Calculated properties

a-InGaZnO4 (cooling rate 270 K/ps), O atom (bonded to 1 In, 1 Ga and 2 Zn; 3.42 Å from the defect) at interstitial H (charge +1; as a hydroxyl; nearest metals Zn at 2.3 Å, Zn at 2.5 Å, Ga at 2.7 Å, Ga at 3.0 Å and In at 3.0 Å)
functional: r2SCAN
remark: such values missed their lab check; a learned potential made the glass
quadrupole coupling C_Q of ¹⁷O: 3.63 MHz
field-gradient asymmetry η: 0.58

gas-phase formation of SiCl2F2 and H2 from SiHCl2F and HF by protonolysis
functional: ωB97M-V//ωB97X-D3(BJ)
Eckart tunneling factor at the highest transition state (100 °C): 2.4
Eckart tunneling factor at the highest transition state (200 °C): 1.7
Eckart tunneling factor at the highest transition state (300 °C): 1.4
Eckart tunneling factor at the highest transition state (400 °C): 1.3

oxygen interstitial near the heterointerface of an amorphous HfO2 film on amorphous In2O3, a-In2O3, 1.4 Å from interface 1, neighbours 2 In + 1 O at q = +2, 4 In at q = -2, E_F = VBM of a-In2O3, μ from the O2 molecule
functional: r2SCAN
remark: one site in one model; includes a wider rearrangement of the stack; the defect moves or rebonds away from this site; not converged with the cell's size; its depth differs with its charge; not checked against measurements
formation energy (charge +2): 0.01 eV

clean Rh(111) surface, surface Rh atom (bonded to 9 Rh, and to W of the adsorbate; 0.1 Å above the adsorbate-free surface's top heavy atom) beside the adsorbed product of the step WCl5 → WCl4* + Cl*, adsorption density 1.01 nm⁻²
functional: r2SCAN on r2SCAN+rVV10 geometries
remark: the product may have lower forms
Bader charge of Rh (ground state): -0.18 e
Bader charge of Rh (with the core hole, counting its charge): -0.29 e

gas-phase dissociation CrCp(OH)⁻ → CrCp + OH⁻
functional: ωB97M-V//ωB97X-D3(BJ)
remark: not checked against measurements
dissociation energy at 0 K: 3.27 eV

the gas-phase dissociative ionization e⁻ + Ti(NHtBu)(OMe)3 → Ti(OMe)3 + NHtBu⁺ (rearranged) + 2 e⁻
functional: B2GP-PLYP-D3(BJ)//ωB97X-D3(BJ)
remark: not checked against measurements
thermochemical threshold energy at 0 K: 8.34 eV

HfO2:Al,Gd (P21/c monoclinic), Al on 6.25% and Gd on 6.25% of cation sites, compensating vacancies on 3.12% of O sites, 0 GPa, Hf28Al2Gd2O62 quasirandom supercell, single configuration
functional: r2SCAN+rVV10
mean Bader charge of Al: 2.59 e
mean Bader charge of Hf: 2.71 e
mean Bader charge of Gd: 2.21 e
mean Bader charge of O: -1.38 e

monoanion [VOF(OH)2(H2O)]⁻ in water solution, distorted trigonal bipyramidal, doublet
functional: B3LYP-D4/C-PCM with no outer waters
highest harmonic wavenumber: 3816 cm-1

fluorinated wurtzite ZnO(0001), with 5.6 bridging F per nm², recoil ejection of ZnF from the surface, kick along the outward normal to the group ZnF as a whole with ligands that it shared with its neighbours, which has 3 Zn-O, 1 Zn-F and 2 F-Zn bonds to the surface and whose Zn lies 1.10 Å below the highest atom, 1.08 nm² cell at 0 K, one trajectory after a recoil of 6.233 eV
functional: r2SCAN molecular dynamics
remark: may be off, as the trajectory didn't conserve energy well
gain in potential energy (at 198.92 fs): 5.17 eV

Cu(Me-amd) adsorbed on Al/Cu-terminated θ-CuAl2(101), Me-amd: N,N'-dimethylacetamidinate
functional: rev-vdW-DF2
shortest bond from adsorbate Cu to surface Al: 2.40 Å
shortest bond from adsorbate Cu to surface Cu: 2.60 Å
shortest bond from adsorbate N to surface Al: 1.93 Å
longest C-N bond length within the adsorbate: 1.47 Å
C-C bond length within the adsorbate: 1.51 Å
Cu-N bond length within the adsorbate: 1.97 Å

cubic cobalt silicide CoSi [P213], isolated 1.1 nm thick (100) slab, 20 atomic layers thick, Co/Si termination on both sides, each cut 0.87 Å above the adjacent Co/Si layer, ordered N adsorption on the top side at a coverage of 5.2 atoms/nm²
functional: r2SCAN
remark: magnetic here, unlike the bulk, perhaps spuriously; functionals differ widely on its moments; the adsorbed layer is unstable against desorbing as molecules
density of states at the Fermi level (per atom of the conductor): 0.341 states/(eV atom)

chlorinated α-Al2O3(0001), 5.1 Cl (terminal) and 5.1 OH (bridging) per square nanometre, reaction O-H* + Si2Cl6 → O-Si(SiCl3)Cl2* + HCl (first ligand exchange; SiCl3 = trichlorosilyl), cell area 1.37 nm²
functional: transition-state theory on rev-vdW-DF2//r2SCAN+rVV10
remark: r2SCAN+rVV10 missed its lab check on barriers
log10 of the rate constant of crossing the barrier in s⁻¹ (from the adsorbed state, 300 °C): -12.4
log10 of the rate constant of crossing the barrier in s⁻¹ (from the adsorbed state, 400 °C): -8.8

free-standing graphene with a divacancy and a single H atom
functional: rev-vdW-DF2 on r2SCAN+rVV10 geometries
remark: barely checked against measurements; bonds of the sheet break open
energy relative to ½ H2 (at its deepest site): 0.10 eV
energy relative to an adatom on the pristine sheet (at its deepest site): -1.37 eV

gallium arsenide GaAs, O incorporated on the As sublattice complexed with N incorporated on the As sublattice, charge +1, Cs symmetry, local vibrational mode: the 6th highest of 6
functional: r2SCAN
remark: may lie within the host's longitudinal optical band
harmonic wavenumber: 288 cm-1

monolayer α-In2Se3-type AlInTe3 whose planes run Te, Al, Te, In, Te from the bottom, the polar form is the one with its fourfold metal below, in a form with sixfold metals and the middle anion off-centre, on the polar form's lattice
functional: PBEsol
remark: not checked against measurements; the gap closes away from the polar form, so it's sensitive to the k-mesh
energy relative to the polar form: 6.64 meV per 5-atom cell

AlH3Cl* → AlH2Cl* + H* on η2-CuAl(001) (Al/Cu-terminated, axis convention b < c < a)
functional: rev-vdW-DF2
remark: this method puts whole depositions too far uphill
reaction energy (each species adsorbed separately): 0.25 eV